Simulation summary

Q: What does r2SCAN+rVV10 give for As1 Ba6 N1 Sb2 (space group No. 14)?
A: The pressure derivative of the band gap is -23.4 meV/GPa, the theoretical hydrostatic deformation potential of the gap (dE_g/dlnV) is 0.77 eV, the theoretical dE_g^dir/d ln V is 0.77 eV and the bulk modulus −V(∂P/∂V) is 33.0 GPa.

Task: estimate the r2SCAN+rVV10 result for Ce1 Cl5 Cs1 (space group No. 15).
Answer: energy above hull (E_hull) 57 meV per atom, cohesive energy 4.00 eV/atom and density 3.36 g/cm³

Q: What does r²SCAN give for K1 O9 Pt1 S2 (space group No. 2)?
A: The mean K Bader volume is 20.1 Å³, the mean Pt Bader volume is 13.7 Å³, the mean S Bader volume is 3.6 Å³ and the mean O Bader volume is 14.9 Å³.

Q: What does r2SCAN+U+rVV10 give for Br8 Sn1 V3 (space group No. 166)?
A: The modulus of the V atomic spin moment with SO coupling is 2.62 Bohr magnetons.

Q: What does r²SCAN give for Mn1 Ru1 Ta1 Ti1 (space group No. 99)?
A: The theoretical band gap Eg is 0.0 eV.

Q: What does r2SCAN+rVV10 give for C20H8F12N2O8Ru2 (space group No. 2)?
A: The m*_DOS (electrons) is 6.0 m_0, the effective density of states in the conduction band at 300 K is 3.7e+20 cm⁻³, the separation between the lowest conduction band and the next one of the same spin is 0.19 eV, the valence band DOS mass is 16 m_0, the effective density of states at the valence band edge at 300 K is 1.6e+21 cm⁻³ and the VB1–VB2 splitting in the spin channel of the VBM is 0.46 eV.

Task: estimate the r²SCAN result for Al4 Au3 Y2 Zn1 (space group No. 115).
Answer: Al 3p orbital occupancy per atom 2.6 and centre of gravity of the occupied Al 3p states with respect to the Fermi energy -3.24 eV

Q: What does r²SCAN give for Cr1 Ir2 Mo1 (space group No. 123)?
A: The density of states at the Fermi level is 0.71 per eV per atom.

Q: What does r²SCAN give for Te4 Ti5 (space group No. 87)?
A: The mean Ti Bader volume is 13.2 Å³ and the mean Te Bader volume is 35.6 Å³.

Q: What does r2SCAN+rVV10 give for As1 Ca6 P1 Sb2 (space group No. 14)?
A: The pressure derivative of the band gap is -10.1 meV/GPa, the theoretical hydrostatic deformation potential of the gap (dE_g/dlnV) is 0.41 eV, the theoretical dE_g^dir/d ln V is 0.41 eV and the bulk modulus −V(∂P/∂V) is 41.0 GPa.

Task: estimate the r²SCAN result for Cs2 O4 Te1 (space group No. 62).
Answer: average net Bader charge per Cs atom 0.90 e, average net Bader charge per Te atom 3.09 e and average net Bader charge per O atom -1.22 e

Q: What does r²SCAN give for Al3 Au3 Sr1 (space group No. 11)?
A: The ε2 at 0.5 eV excluding the intraband (Drude) term is 86, the ε2 at 0.75 eV excluding the intraband (Drude) term is 50, the ε2 at 1 eV excluding the intraband (Drude) term is 32, the ε2 at 1.25 eV excluding the intraband (Drude) term is 28, the ε2 at 1.5 eV excluding the intraband (Drude) term is 20 and the ε2 at 2 eV excluding the intraband (Drude) term is 12.